First-principles data

With RPBE, we obtain for SnNbBa2Se6 (P4/mmm) (remark: doubtful: it includes the strain energy of another functional's geometry) a formation energy per atom of -0.93 eV/atom.
Calculations on In4Pt (Im-3m) with SevenNet-0 (machine-learned potential) yield a formation energy per atom of -0.22 eV/atom.
With LDA, we obtain for NbBiLi2O6 (R3) a formation energy per atom of -2.17 eV/atom.
With PET-MAD-S 1.6 (machine-learned potential), we obtain for Al2Ga5N7 (R-3m) a formation energy per atom of -0.56 eV/atom.
With PBE+D3(BJ), we obtain for PtTaTe4 (P2/m) a formation energy per atom of -0.21 eV/atom.
With SevenNet-0 (machine-learned potential), we obtain for HfZr2S6 (P-3m1) a formation energy per atom of -1.39 eV/atom.
With revPBE, we obtain for Pb2SeTe (P3m1) a formation energy per atom of -0.40 eV/atom.
With TPSS, we obtain for WSiC2 (P3m1) a formation energy per atom of 0.26 eV/atom.
In the lab, Ge3N4 (phase not stated) shows a formation enthalpy of -67 kJ/mol (298 K). Calculations on Ge3N4 (P31c) with PET-OMat-S (machine-learned potential) yield a formation energy per atom of -0.11 eV/atom.
With PET-OMat-S (machine-learned potential), we obtain for InCu2Ag (F-43m) a formation energy per atom of 0.08 eV/atom.
With PBEsol, we obtain for Al3LuO6 (R3) (remark: doubtful: it includes the strain energy of another functional's geometry) a formation energy per atom of -3.12 eV/atom.
Calculations on Pb3C2Ge (Imm2) with LAK (remark: doubtful: it includes the strain energy of another functional's geometry) yield a formation energy per atom of 1.17 eV/atom.
With MACE-MPA-0 (machine-learned potential), we obtain for NiIr2PtSi4 (Pm) a formation energy per atom of -0.65 eV/atom.
Calculations on double perovskite AgKCs2F6 with PET-MAD-S 1.6 (machine-learned potential) yield a formation energy per atom of -2.33 eV/atom.
With r²SCAN, we obtain for Ru2SrBaO6 (Amm2) (remark: doubtful: it includes the strain energy of another functional's geometry) a formation energy per atom of -1.91 eV/atom.
Calculations on ordered Si0.5Ge0.5 (Cm) with LDA (remark: doubtful: it includes the strain energy of another functional's geometry) yield a formation energy per atom of 0.02 eV/atom.